In3AlAs4 (indium aluminum arsenide) (space group P-43m) by PBEsol-1/2 -> direct–fundamental bandgap difference ΔEg (PBEsol-1/2) 0.00 eV